PuSi (plutonium monosilicide) (Pnma), (001) face, 5.6 Å thick
functional: r2SCAN meta-GGA
density of states N(E) averaged over approximately EF ± 0.2 eV: 0.921 states/eV per atom
spin polarization near EF: 96.88 %
largest on-site spin moment: 5.502 μ_B

LaNi2PSn (P4/nmm)
functional: r2SCAN meta-GGA
unit cell dimension a: 4.305 Å
unit cell dimension c: 9.762 Å
theoretical density: 7.452 g/cm³
mean distance to the closest neighbouring atom: 2.554 Å
minimum distance between any two atoms: 2.315 Å

wurtzite GaAs (P63mc), Br substituting for As, 1 in 24
functional: r2SCAN+SOC
remark: doubtful: it includes the strain energy of another functional's geometry
substitution energy: 2.13 eV

Ir5ScTi4 (P4/mmm)
functional: PET-OMAD-S (machine-learned potential)
remark: without LO-TO splitting
top zone-centre optical mode: 315 cm⁻¹

Cd5Se3Te4Zn2 (R3m), neutral V_Cd defect (site 1 of 5), 42-atom supercell, referenced to the pure elements
functional: N12
remark: doubtful: it includes the strain energy of another functional's geometry
formation energy E_f: 3.15 eV

AlCrHfRu(110) slab (F-43m), 6.6 Å thick
functional: DFT (PBEsol)
mean distance to the closest neighbouring atom: 2.612 Å
film thickness t from the outermost nuclear positions: 4.440 Å
minimum distance between any two atoms: 2.545 Å

Cu2O4Sc (I4_1/a), neutral H_i defect, 28-atom supercell, referenced to the pure elements
functional: DFT (PBEsol)
formation energy E_f: -0.13 eV

β-tungsten monoboride(100) slab, 7.9 Å thick
functional: HSE06 hybrid DFT
calculated bandgap energy: 0.00 eV
measured: bulk WB (β, orthorhombic Bf CrB-type, Cmcm): band gap = 0 eV (metallic, no gap)